Computed values

WC run on CdCsP (P6̄m2) finished: E_f = -0.35 eV atom⁻¹
LDA run on Bi₂Mg₃CaN₆ (P1) (remark: doubtful: it includes the strain energy of another functional's geometry) finished: E_f = -0.52 eV atom⁻¹
HSE06 run on InPdRuCa (F4̄3m) finished: E_f = -0.28 eV atom⁻¹
HSE06 run on GaCuOS (R-3m) (remark: doubtful: it includes the strain energy of another functional's geometry) finished: E_f = -0.75 eV atom⁻¹
r2SCAN run on Cd₂Be₂Se₃S (Cm) finished: E_f = -0.82 eV atom⁻¹
r2SCAN run on TaCu3 (P63/mmc) finished: E_f = 0.17 eV atom⁻¹
PBEsol run on GaIn₂Co₆Sc₃ (C2/m) finished: E_f = -0.29 eV atom⁻¹
r2SCAN run on BaAuSi2Ge (I4mm) finished: E_f = -0.40 eV atom⁻¹
HSE06+D3(BJ) run on ZrMo3S5Te3 (P3m1) finished: E_f = -0.85 eV atom⁻¹
r²SCAN+rVV10 run on CdSb₂PbO₆ (R3) finished: E_f = -1.23 eV atom⁻¹
MACE-MPA-0 (machine-learned potential) run on Cd₂YbSb₂ (P3̄m1) finished: E_f = -0.48 eV atom⁻¹
LDA run on GaInNa₂Se₄ (I4̄2m) finished: E_f = -0.75 eV atom⁻¹
PBEsol run on Pd₆VTiSc₄ (C2/m) finished: E_f = -0.67 eV atom⁻¹
PBEsol run on SnMoY (P4/nmm) finished: E_f = -0.30 eV atom⁻¹
WC run on Sc4Zr2Pd5Pt (C2/m) (remark: doubtful: it includes the strain energy of another functional's geometry) finished: E_f = -0.87 eV atom⁻¹
RPA@r²SCAN run on Mn3Fe (Pm-3m) finished: E_f = 0.10 eV atom⁻¹